Calculated properties

clean Mo(110), surface Mo atom (bonded to 10 Mo, and to N and Sn of the adsorbate; 0.2 Å above the adsorbate-free surface's top heavy atom; one of 3 alike) beside reacted Sn(NMe2)4 (split into C4H12N2Sn (on Mo) and 2 × C2H6N (on Mo)), adsorbed at an areal density of 0.89/nm²; r2SCAN on r2SCAN+rVV10 geometries (remark: other products may be lower); Bader charge of Mo (ground state) 0.26 e; Bader charge of Mo (with the core hole, counting its charge) -0.18 e; range of the initial-state Mo 3d5/2 shifts over the like atoms (highest less lowest) 0.08 eV